Calculated properties

| Compound | Case | Functional | Nearest nonbonded approach of adsorbate Cl to surface F [Å] | Largest change in P–Cl bond distance upon adsorption [Å] |
|---|---|---|---|---|
| PCl3 adsorbed on the fluorinated α-Al2O3(0001) surface with a bridging F density of 15.3 nm⁻² | coverage 0.73 × 10¹⁴ cm⁻², molecular state | r²SCAN+rVV10 | 3.31 | 0.003 |